Compound  Space group  Case  expt.  Theory  Result
orthorhombic InI  Cmcm  -  formation enthalpy -27.8 kcal/mol, or -0.603 eV/atom (298 K)  LDA  formation energy per atom -0.69 eV atom⁻¹
YTiAl2O6  R3  Pb substituting for Al (site 1 of 2), 12.5% Pb  -  r²SCAN  cell parameter a 5.229 Å; lattice parameter c 13.66 Å; doped-site bond distance d_avg, averaged over the 6 nearest neighbours 2.415 Å; atomic volume change ΔΩ/Ω_0 4.956 %
orthorhombic Nb3AlCN3  Pmm2  boron incorporated on the carbon sublattice, 1-in-4 replacement  -  PBE  DOS near E_F (about ±0.4 eV) 0.344 states/eV per atom
(1 1 0)-oriented orthorhombic PdNi3 surface  Pmmm  thickness t = 4.1 Å  -  PBEsol  magnetic moment per atom 0.61 Bohr magnetons per atom